Computed values

Calculations on the (0001) surface of TaNb2Co9 in R-3m (18.5 Å film) with r2SCAN yield a DOS within ~0.2 eV of EF of 0.488 states/eV per atom, a degree of spin polarisation around EF of -53.63 % and a maximum site-projected spin moment of 1.403 Bohr magnetons.
Calculations on Cs2GeBr3Cl2I in Cm, monoclinic with mBEEF yield an average volume per atom of 37.9 Å³ per atom.
With r2SCAN, we obtain for In8Au4Ti3Zr in I4/mmm, tetragonal a DOS within ~0.4 eV of EF of 0.494 states/eV per atom and a formation energy referenced to the P4/mmm phases of TiAuIn2 and ZrAuIn2 of 4.087 meV per atom.
Calculations on Cd on the Ge site (CdGe) in alpha-quartz GeO2 (sublattice concentration 1/9) with HSE06 (remark: doubtful: it includes the strain energy of another functional's geometry) yield a substitution energy E_sub of 7.40 eV.
Calculations on Ga2Co4Mn2C in I4/mmm, tetragonal with PBEsol+SOC yield a net magnetization of 0.84 μB per atom.
With r2SCAN, we obtain for a (110) film of PtAg3Zn4 (about 8 Å thick, with Au for the outermost Ag) a work function φ of 4.72 eV.
Calculations on a (101)-cut slab of ZnPtTi4 (thickness ≈ 9 Å) with HSE03 yield a work function φ of 3.16 eV.
Calculations on a Mo6WNb2(110) slab in C2/m, monoclinic (film 8.4 angstroms in thickness) with PBEsol yield a work function φ of 4.09 eV.
With SG4, we obtain for Ta2SrBa5N6 in Amm2, orthorhombic an effective mass of electrons of 0.45 m_0.
With PET-OMat-S (machine-learned potential), we obtain for Co2Sb3 in R-3c an arithmetic mean of the Voigt and Reuss shear moduli of 42.91 GPa, a Young's modulus (Voigt–Reuss–Hill average) of 112.1 GPa, an elastic constant C11 of 148.4 GPa, an elastic constant C12 of 77.09 GPa, an elastic constant C13 of 72.77 GPa and an elastic constant C33 of 128.9 GPa.
Calculations on PbSn2Ge2STe4 in P1, triclinic with PBEsol (remark: doubtful) yield a harmonic average of the effective mass of holes over crystal directions of 0.195 m_0.
Calculations on Fe on the Si site (FeSi) in chalcopyrite MgSiAs2 (sublattice concentration 1/8) with r2SCAN+rVV10 (remark: doubtful: it includes the strain energy of another functional's geometry) yield a substitution energy E_sub of 1.73 eV.